First-principles data

Q: What does r2SCAN meta-GGA give for Cl substituting for Mo at the coincidence interface of tetragonal MoSi2(110) with β-Si3N4(0001) (most stable site, one solute atom per 0.53 nm², matched at 3:1 surface cells, rotated by 29.9°, Si3N4 strained by 3.1% and 2.8%) (remark: an idealized interface, with no sites tried inside the Si3N4)?
A: The shortest Cl-Si distance from the solute is 2.06 angstrom, the shortest Cl-N distance from the solute is 2.84 angstrom, the Q_Bader(Cl solute) is -0.87 e and the Voronoi polyhedral volume of the Cl solute atom is 17.6 Å³.

Q: What does r2SCAN meta-GGA give for Al-site Cl at the commensurate NiAl(110)/3C-SiC(111) heterointerface, Si-terminated on the SiC side (minimum-energy site, areal solute density 1/1.16 nm⁻², commensurate 10:14 surface cells, θ = 10.9°, ε(SiC) = 1.4%, -0.6%) (remark: an idealized interface, with no sites tried inside the SiC)?
A: The shortest Cl-Si distance from the solute is 2.13 angstrom, the shortest Cl-Ni distance from the solute is 2.33 angstrom, the Q_Bader(Cl solute) is -0.81 e, the μ_Hirshfeld(Cl solute) is 0.00 μB and the Voronoi polyhedral volume of the Cl solute atom is 15.8 Å³.